First-principles data

1. a shorted capacitor of polar (Pca21) Hf0.5Zr0.5O2 (001) between Ti-ended TiN(111) electrodes, 8 cation planes thick, ordered alloy, rock-salt TiN strained to fit the film, abrupt single-domain model, polarization counted from cubic fluorite, with W in place of the metal of the electrode's first plane at its top interface, polarized away from the top interface, planes counted from the interface that the polarization points away from: r2SCAN+rVV10 (remark: not checked against measurements; the film became distorted at an interface) density of states at the Fermi level in cation plane 7 0.049 per eV per cation, density of states at the Fermi level in cation plane 8 0.30 per eV per cation
2. CoSi<sub>2</sub>(001)/Pca2_1-Hf<sub>0.5</sub>Zr<sub>0.5</sub>O<sub>2</sub>(001)/CoSi<sub>2</sub>(001) junction in short circuit with Si termination of both electrodes, 8 cation planes thick, ordered alloy, fluorite-type CoSi2 strained to fit the film, abrupt single-domain model, polarization counted from cubic fluorite, with 1/2 H added for each outermost cation at its top interface, polarized toward the top interface, planes counted from the interface that the polarization points away from: r2SCAN+rVV10 (remark: not checked against measurements; the electrode is strained by up to 5.1%) density of states at the Fermi level in cation plane 7 0.0067 per eV per cation, density of states at the Fermi level in cation plane 8 0.093 per eV per cation